| formula | system | method | remark | O 1s BE shift (initial state only) vs. mean O BE of the defect-free film [eV] | defect-induced initial-state shift in the O 1s binding energy of the same atom [eV] |
|---|---|---|---|---|---|
| amorphous InGaZnO4 | O atom (bonded to 3 In and 1 Zn; 3.13 Å from the defect) at an O vacancy holding one H (charge -1; as H on metal; the missing O was bonded to 1 In, 1 Ga and 1 Zn; nearest metals In at 1.6 Å, Ga at 1.7 Å, Zn at 2.5 Å, Zn at 2.7 Å and Ga at 3.7 Å) | DFT-r2SCAN | not checked against measurements; a learned potential made the glass; metals trap two of the electrons, and in HSE06 such forms are almost never as stable as charge +1; without the cell's charged background, about 0.2 eV higher per unit of positive charge; with the core hole its sign may differ | 0.28 | 0.01 |